DFT results

Crystal & System & Theory & Remark & Shortest C-Rh distance (adsorbate C, surface Rh) [Å] & max. C-C bond length (adsorbate) [Å] & r(Rh–O) within the adsorbate [Å] & max. C-O bond length (adsorbate) [Å] & max. Rh-C bond length (adsorbate) [Å] \\
\hline
Rh(acac)(cod) adsorbed on Rh(211) precovered with 7.9 O per nm² & 1.78 nm² cell, acac: acetylacetonate, cod: 1,5-cyclooctadiene & rev-vdW-DF2 & the surface itself rearranges & 2.25 & 1.54 & 2.07 & 1.27 & 2.15 \\